Simulation summary

[PBE] IrNiGe₂(100) surface (space group Pmn2₁, #31), 3.6 Å film: electronic density of states near the Fermi level (within about 0.2 eV) = 0.738 states/eV per atom